Computed values

When the (10-11) surface of TiCo6Ge6 in P6/mmm (3.8 Å film) is calculated with PBE, the mean distance to the nearest neighbour is 2.317 Å, the distance between the film's outermost nuclei is 4.065 Å and the shortest distance between two atoms is 2.226 Å.
When WMoHf2O10 in Cm, no. 8 is calculated with SCAN (remark: doubtful: it includes the strain energy of another functional's geometry), the energy of formation is -2.79 eV per atom.
When the (100) surface plane of Al2In3As2Sb3 in Imm2, no. 44 (slab thickness = 8.9 Å) is calculated with PBE, the electron affinity is 3.97 eV.
When WNbSe4 in Pmma, no. 51 is calculated with vdW-DF2, the density of states within about 0.4 eV of the Fermi level is 0.472 states/eV per atom.